Calculated properties

optB88-vdW predicts that ordered BaZr0.5Ti0.5O3 (#123) (uniaxial strain ∥ [110]: -1.5%) has an electron effective mass m* of 0.68 m_0.